DFT results

We ran DFT-PBEsol on a neutral Ti vacancy in TiNb2TaC4 (P2/m) (32-atom cell, from the pure elements) and found that its E_f is 6.1 eV. When a neutral Ir vacancy in Al₄CoIr (P4/mmm, No. 123) (24-atom cell, from the pure elements) is calculated with DFT-r2SCAN (remark: doubtful: it includes the strain energy of another functional's geometry), the E_f is 3.5 eV. When a neutral As vacancy in In₄Sb₃As (P4̄3m, No. 215) (32-atom cell, from the pure elements) is calculated with DFT-PBE (remark: doubtful: it includes the strain energy of another functional's geometry), the E_f is 2.2 eV. When the neutral S self-interstitial in Sn₂S₃Se (Ima2, No. 46) (24-atom cell, from the pure elements) is calculated with DFT-PBEsol (remark: doubtful: it includes the strain energy of another functional's geometry), the E_f is 0.6 eV. We ran DFT-PBE on a neutral N vacancy (next to 3 Sn and 2 Zn) in SnZnN₂ (P6̄m2, No. 187) (32-atom cell, from the pure elements) and found that its E_f is -0.1 eV. We ran PET-MAD-S 1.6 (machine-learned potential) on a neutral Al-on-C antisite in 211 MAX phase AlNb₂C (32-atom cell, from the pure elements) and found that its E_f is 6.1 eV. When a neutral S vacancy in Pb₅S₂Se₃ (C2/m, No. 12) (30-atom cell, from the pure elements) is calculated with rSCAN (remark: doubtful: it includes the strain energy of another functional's geometry), the E_f is 2.3 eV. When a neutral Sb interstitial in CuAu-ordered Ga2SbAs (P-4m2) (32-atom cell, from the pure elements) is calculated with PET-OMat-S (machine-learned potential), the E_f is 2.7 eV.